Computed values

According to PET-OMat-S+D3(BJ) (machine-learned potential), a neutral native sulfur interstitial in ZrSn4S7Se3 (P3m1, trigonal) (45-atom simulation cell, with respect to the elemental phases) has an energy of formation of 0.70 eV. At the HSE06 level, a neutral mercury vacancy defect in cesium sodium mercury telluride (CsNaHgTe2) (I-4m2, tetragonal) (45-atom simulation cell, with respect to the elemental phases) (remark: doubtful: it includes the strain energy of another functional's geometry) shows an energy of formation of 2.36 eV. At the HSE06 level, a neutral Cu vacancy (14-fold site) in Zr2PdNiCu2Ga2 (P-4m2) (32-atom cell, from the pure elements) (remark: doubtful: it includes the strain energy of another functional's geometry) shows an energy of formation of 0.38 eV. According to AM05, a neutral magnesium vacancy defect (9-fold site) in Mg-La-Sc compound Mg4La3Sc (P4/mmm, tetragonal) (32-atom simulation cell, with respect to the elemental phases) (remark: doubtful: it includes the strain energy of another functional's geometry) has an energy of formation of 1.72 eV. At the r2SCAN level, a neutral Al vacancy in GaAlSSe2 (Cc) (30-atom cell, from the pure elements) shows an energy of formation of 4.95 eV. According to r2SCAN, a neutral nitrogen vacancy defect in magnesium cobalt nickel nitride (MgCoNi2N) (P4/mmm, tetragonal) (30-atom simulation cell, with respect to the elemental phases) has an energy of formation of 1.18 eV. At the r²SCAN+D4 level, a neutral hydrogen interstitial in Zn3STe2 (P63mc, hexagonal) (36-atom simulation cell, with respect to the elemental phases) (remark: doubtful: it includes the strain energy of another functional's geometry) shows an energy of formation of 1.42 eV. According to r2SCAN, a neutral oxygen vacancy defect (site 3 of 3) in cesium manganese oxide (Cs3MnO3) (P1, triclinic) (28-atom simulation cell, with respect to the elemental phases) has an energy of formation of 4.40 eV. At the vdW-DF-cx level, neutral hafnium on the scandium site in Sc-Hf-In compound ScHf4In5 (P4/mmm, tetragonal) (40-atom simulation cell, with respect to the elemental phases) (remark: doubtful: it includes the strain energy of another functional's geometry) shows an energy of formation of 0.73 eV. According to r2SCAN, a neutral Au vacancy in MnAu2Al (P63/mmc) (32-atom cell, from the pure elements) (remark: doubtful) has an energy of formation of 1.25 eV. According to HSE06, a neutral Cl-on-Os antisite in a sheet of OsO2Cl2 (20-atom cell, from the pure elements) (remark: doubtful: it includes the strain energy of another functional's geometry) has an energy of formation of 10.44 eV. At the SevenNet-0 (machine-learned potential) level, a neutral Cs vacancy in CsGdS2 (P63/mmc) (32-atom cell, from the pure elements) shows an energy of formation of 2.08 eV. At the PBEsol level, a neutral Zn vacancy (5-fold site) in Ba2Zn3In4Sn (P-4m2) (30-atom cell, from the pure elements) shows an energy of formation of 0.32 eV. According to r²SCAN+D3(BJ), a neutral Sc vacancy in Sc6Ga2O (Fm-3m) (36-atom cell, from the pure elements) has an energy of formation of 1.08 eV. At the SevenNet-0 (machine-learned potential) level, a neutral boron interstitial in Mg3Y3AuAgCu (P3, trigonal) (27-atom simulation cell, with respect to the elemental phases) shows an energy of formation of 0.46 eV. According to PBEsol, a neutral Sn-on-Au antisite in AuCu3Sn2Bi2 (P3m1) (32-atom cell, from the pure elements) has an energy of formation of 0.75 eV. According to r2SCAN, a neutral Se-on-S antisite (site 1 of 9) in a sheet of W2Mo3S9Se (30-atom cell, from the pure elements) has an energy of formation of 0.41 eV. At the MACE-MPA-0 (machine-learned potential) level, neutral sulfur on the molybdenum site (next to 2 S and 4 Se) in WMo3S3Se5 (Cm, monoclinic) (24-atom simulation cell, with respect to the elemental phases) (remark: doubtful: it includes the strain energy of another functional's geometry) shows an energy of formation of 4.89 eV. At the rVV10 level, a neutral zirconium vacancy defect (site 1 of 2) in hafnium zirconium platinum telluride (HfZr2PtTe8) (P3m1, trigonal) (36-atom simulation cell, with respect to the elemental phases) shows an energy of formation of 4.10 eV. At the r2SCAN level, a neutral silicon vacancy defect (site 1 of 3) in Nb2WSi3C6 (P3m1, trigonal) (48-atom simulation cell, with respect to the elemental phases) shows an energy of formation of 5.66 eV. At the LDA level, a neutral silver vacancy defect in AgCuHgGeTe4 (I-4, tetragonal) (32-atom simulation cell, with respect to the elemental phases) (remark: doubtful: it includes the strain energy of another functional's geometry) shows an energy of formation of 0.81 eV. According to optPBE-vdW, a neutral gold vacancy defect in Ni-Au-In compound NiAuIn4 (P4/mmm, tetragonal) (24-atom simulation cell, with respect to the elemental phases) has an energy of formation of 0.97 eV. According to HSE06, a neutral oxygen vacancy defect (site 5 of 7) in magnesium zinc oxide (Mg2Zn5O7) (Cm, monoclinic) (28-atom simulation cell, with respect to the elemental phases) has an energy of formation of 4.04 eV. At the r2SCAN level, a neutral zirconium vacancy defect in Hf-Zr-Bi compound HfZrBi (I4mm, tetragonal) (27-atom simulation cell, with respect to the elemental phases) shows an energy of formation of 1.82 eV. According to vdW-DF2, a neutral Ag vacancy in Pt4Ag (R-3m) (35-atom cell, Ag-rich) (remark: doubtful: it includes the strain energy of another functional's geometry) has an energy of formation of -0.71 eV. At the r²SCAN+D4+SOC level, a neutral Rb interstitial in RbCuF3 (P4/mbm) (30-atom cell, from the pure elements) (remark: doubtful: it includes the strain energy of another functional's geometry) shows an energy of formation of 1.36 eV. At the HSE06 level, a neutral O interstitial in Mg2Ru2P (C2/m) (30-atom cell, from the pure elements) (remark: doubtful: it includes the strain energy of another functional's geometry) shows an energy of formation of -2.11 eV. According to MACE-MPA-0 (machine-learned potential), neutral aluminum on the lanthanum site in lanthanum titanium aluminum germanide (LaTiAlGe2) (I-4m2, tetragonal) (25-atom simulation cell, with respect to the elemental phases) has an energy of formation of 3.42 eV. At the PET-OMat-S (machine-learned potential) level, neutral selenium on the lead site (next to 5 S and 1 Se) in Pb2SSe (P4/nmm, tetragonal) (32-atom simulation cell, with respect to the elemental phases) shows an energy of formation of 2.56 eV. According to LDA, a neutral Sr vacancy in SrMgCu2 (P63/mmc) (32-atom cell, from the pure elements) (remark: doubtful: it includes the strain energy of another functional's geometry) has an energy of formation of 2.79 eV. According to PBEsol, neutral gold on the palladium site (site 3 of 3) in Pd-Au compound Pd5Au (C2/m, monoclinic) (36-atom supercell, Au-rich conditions) has an energy of formation of -0.14 eV. According to WC, neutral tin on the arsenic site in lithium tin arsenide (LiSnAs) (R-3m, rhombohedral) (24-atom simulation cell, with respect to the elemental phases) (remark: doubtful: it includes the strain energy of another functional's geometry) has an energy of formation of 0.90 eV.